surface reaction CH$_3$NH* → CH$_2$NH* + H* over η2-CuAl(001) (Al/Cu termination, b < c < a setting); RPBE//rev-vdW-DF2 (remark: not checked against measurements); reaction energy with each species adsorbed separately: 0.48 eV
CH$_3$C(CH)N(ads) → CH$_2$C(CH)N(ads) + H(ads) on CoSi$_2$(110) with mixed Co/Si termination; optB88-vdW//rev-vdW-DF2 (remark: not checked against measurements); reaction energy with each species adsorbed separately: 0.13 eV
decomposition of surface-bound CH3CH2C(O)CHCCCH to surface-bound CH2CH2C(O)CHCCCH and hydrogen adatom on Ir(100); rev-vdW-DF2 (remark: not checked against measurements); reaction energy with each species adsorbed separately: -0.40 eV
reaction Hf(CH3O)(MeCp)2N* → Hf(MeCp)2N* + CH3O* on Hf/N-terminated HfN(100); rev-vdW-DF2 (remark: this method puts whole depositions too far uphill; an adsorbate's ring lies on the surface, and has nearly left its metal); reaction energy with each species adsorbed separately: 0.13 eV
Si(111) capped by a monolayer of F, one on each topmost Si, etch step (*Si)2SiF2 + Br(g) → (*Si)SiBrF2 + *Si• (Br• breaking the Si-Si back bond; once the site has reacted with 1 F2), simulation cell with a 1.15 nm² cross-section parallel to the surface; HSE06-D3(BJ)//r2SCAN+rVV10 with a CCSD(T) cluster correction (remark: not checked against measurements; an adsorbed atom starts beneath the surface; the path was followed in a higher electronic state; without the halogen atom's spin-orbit coupling); reaction energy relative to the separated reactants: -1.53 eV
Ge(100)-(2×1), with one Br on each dimer atom, etch step (*Ge)GeBr3 → *GeBr + GeBr2(g) (GeBr2 leaving; once the site has reacted with 2 Br2), 1.28 nm² cell; RPBE//r2SCAN+rVV10 (remark: not checked against measurements; includes the strain of a crowded layer; may include the relief of strain in an etched pit; other bonds change too); energy of reaction to the adsorbed products, before desorption: -1.97 eV
RhO(CHD)(ad) → RhO(ad) + CHD(ad) on rhodium (100), chd: 1,3-cyclohexadiene; RPBE//rev-vdW-DF2 (remark: this method puts whole depositions too far uphill); reaction energy with each species adsorbed separately: 0.03 eV
the reaction CH3N(CH)CH2* → CH3NCH2* + CH* on Al-terminated NiAl(100); RPBE//rev-vdW-DF2 (remark: not checked against measurements); reaction energy with each species adsorbed separately: -0.68 eV